DFT results

PET-OMat-S (machine-learned potential) predicts that CoFe(11-20) (R-3m) (5.0 Å film) has a specific surface energy of 2.41 J/m^2. GGA-PBEsol predicts that Hg4CdSeTe4(11-20) (R3m) (6.8 Å film) has a specific surface energy of 0.21 J/m^2. r²SCAN predicts that KSrCO3F(11-20) (P-6m2) (13.1 Å film) has a specific surface energy of 0.51 J/m^2. MACE-MPA-0 (machine-learned potential) predicts that C54 titanium digermanide(001) (4.4 Å film) has a specific surface energy of 1.35 J/m^2. GGA-PBE predicts that In2GaSb3(100) (I-4m2) (6.9 Å film) has a specific surface energy of 0.40 J/m^2. GGA-PBEsol gives silver(001) (16.2 Å film) a specific surface energy of 1.10 J/m^2. Experimentally, Ag (Fm-3m) has a mean surface energy of 1.13 J/m² (solid-vapor). PET-MAD-S 1.6 (machine-learned potential) predicts that the (11-20) surface of Al2PAs (P3m1) (5.9 Å film) has a specific surface energy of 0.86 J/m^2. GGA-PBEsol predicts that CSi3(11-20) (R3m) (8.2 Å film) has a specific surface energy of 1.03 J/m^2. optB86b-vdW gives VBGe2(11-20) (P3m1) (7.2 Å film) (remark: doubtful: it includes the strain energy of another functional's geometry) a specific surface energy of 0.36 J/m^2. MEAM (force field) predicts that L10 iron palladium(110) (P4/mmm) (7.7 Å film) has a specific surface energy of 2.06 J/m^2. PW91 predicts that TiIrSi2(100) (Pmn2_1) (5.9 Å film) (remark: doubtful: it includes the strain energy of another functional's geometry) has a specific surface energy of 1.43 J/m^2. MACE-MPA-0 (machine-learned potential) gives RuNiSi4(11-20) (R-3m) (5.8 Å film) a specific surface energy of 1.24 J/m^2. GGA-PBE predicts that BaAg2SnSe4(001) (I222) (8.6 Å film) has a specific surface energy of 0.19 J/m^2. GGA-PBEsol gives the (100) facet of anhydrite (calcium sulfate) (Cmcm) (10.5 Å film) a specific surface energy of 0.28 J/m^2. GGA-PBE predicts that ε-tantalum nitride(10-10) (P-62m) (11.9 Å film) (remark: doubtful: it includes the strain energy of another functional's geometry) has a specific surface energy of 2.77 J/m^2. LDA predicts that niobium diarsenide(100) (C2/m) (16.2 Å film) has a specific surface energy of 1.78 J/m^2.